Task: estimate the r2SCAN with semicore states result for an O atom (bonded to 2 In, 1 Ga and 1 Zn at 1.91 to 2.27 Å) in low-density non-crystalline InGaZnO$_4$ (mass density 4.75 g/cm³) (defect-free, quenched sample 4) (remark: such values missed their lab check; a learned potential made the glass).
Answer: quadrupole coupling C_Q of ¹⁷O 2.02 MHz

Q: What does LAK on r2SCAN geometries give for an O atom (bonded to 1 In, 1 Ga and 1 Zn; 2.34 Å from the defect) at interstitial H (charge -1; as H on metal; nearest metals Ga at 1.6 Å, Zn at 1.9 Å, Zn at 2.3 Å, In at 3.0 Å and Zn at 3.2 Å) in amorphous In-Ga-Zn oxide (In:Ga:Zn = 1:1:2) (remark: such values missed their lab check; a learned potential made the glass; usually not the lowest form at this charge; includes a lasting rearrangement of the glass)?
A: The quadrupole coupling C_Q of ¹⁷O is 6.01 MHz.

Task: estimate the r²SCAN result for an O atom (bonded to 1 In and 2 Ga at 1.84 to 2.19 Å) in amorphous indium gallium zinc oxide with an atomic ratio of In:Ga:Zn = 1:2:1 (defect-free, quenched sample 3) (remark: such values missed their lab check; a learned potential made the glass).
Answer: quadrupole coupling C_Q of ¹⁷O 5.49 MHz and field-gradient asymmetry η 0.67